AlAgIrLa2 (P2_1/m); r2SCAN; electrons per atom (filled shells, La 5d): 2.2; band centre from the Fermi level (filled shells, La 5d): -2.23 eV; electrons per atom (filled shells, La 4f): 0.2; band centre from the Fermi level (filled shells, La 4f): -1.93 eV; electrons per atom (filled shells, Ir 5d): 8.0; band centre from the Fermi level (filled shells, Ir 5d): -2.72 eV